Simulation summary

When Ba2Bi2O2TeS2 in C2/m is calculated with DFT (LDA) (remark: doubtful: it includes the strain energy of another functional's geometry), the energy of mixing from Ba2Bi2O2S3 and Ba2Bi2O2Te3 in the C2/m structure is 38.12 meV/atom.